DFT results

At the SevenNet-0 (machine-learned potential) level, Ta$_{2}$CN (P4/nmm) ((100) plane strained biaxially by +2%) shows a mean atomic volume of 11 Å³/atom.

At the r²SCAN level, B2 CoAl (remark: doubtful) shows an average electron speed at the Fermi level of 2.980 10⁵ m/s.

At the AM05 level, AuAl (R-3m) shows a mean atomic volume of 16 Å³/atom.

At the GGA-PBE level, SnWO$_{5}$ (Pm) (ε_[001] = +2.4%, uniaxial) shows a strain energy per atom of 2.026 meV per atom and a uniaxial stress σ (positive in tension) of 1.835 GPa.

At the r²SCAN level, hcp Pd (P6$_{3}$/mmc) (remark: doubtful) shows an average electron speed at the Fermi level of 2.391 10⁵ m/s.

According to MEAM (force field), Mn$_{2}$FeCo (Pmm2) (ε_[001] = +2%, uniaxial) has a strain energy per atom of 2.016 meV per atom and a uniaxial stress σ (positive in tension) of 2.742 GPa.

At the PBEsol+D3(BJ) level, zinc-blende AlP ((001) plane strained biaxially by -0.8%) (remark: without LO-TO splitting) shows a highest optical phonon frequency at Γ of 453 cm^-1. As measured, unstrained AlP (sphalerite, F-43m) has a zone-centre TO phonon of 439 cm⁻¹ (298 K).

At the MACE-MPA-0+D3(BJ) (machine-learned potential) level, Sr2ScNbO6 (I4/m) (+3% uniaxial strain along [100]) shows a mean atomic volume of 14 Å³/atom.

According to GGA-PBE, Ta$_{3}$NbN$_{4}$ (P3m1) has a mean atomic volume of 13 Å³/atom.

At the r²SCAN level, NaCrSe$_{2}$ (R$\bar{3}$m) (ε_[1$\bar{1}$00] = +1.5%, uniaxial) (remark: doubtful) shows an average electron effective mass of 0.45 m_0.

According to HSE06, Ba$_{2}$LaTaO$_{6}$ (Pmm2) has a calculated VBM–CBM gap of 4.4 eV.

According to GGA-PBEsol, baddeleyite (ZrO$_{2}$) (applied [010]–[001] shear of +2.4%) (remark: doubtful: the differences between the cells may be largely numerical noise or rounding) has an average electron effective mass of 1.61 m_0.

At the LDA level, SnGeSe2 (Pmn21) shows a mean atomic volume of 23 Å³/atom.

According to PET-OMat-S (machine-learned potential), ZrNbW$_{2}$N$_{4}$ (Pmm2) has a bulk modulus B of 331 GPa.

According to optB88-vdW, L12 NbIr$_{3}$ has a DOS within ~0.2 eV of E$_{F}$ of 0.415 states/eV per atom, an average electron speed at the Fermi level of 5.920 10⁵ m/s, a shear modulus (VRH average) of 196.6 GPa, a Young's modulus (Voigt–Reuss–Hill average) of 487.8 GPa, a second-order elastic constant C$_{11}$ of 513.8 GPa and a second-order elastic constant C$_{12}$ of 213.5 GPa.

According to HSE06@PBE, a sheet of InGaSSe (-0.5% biaxial strain in its plane) has a calculated direct gap E$_{g}$,dir of 2.173 eV.